DFT results

According to DFT (r2SCAN), PaSc$_2$Co$_2$ [Immm, orthorhombic] has an optical reflectivity R at 450 nm of 51 %, an optical reflectivity R at 550 nm of 60 %, an optical reflectivity R at 633 nm of 56 % and an optical reflectivity R at 650 nm of 56 %.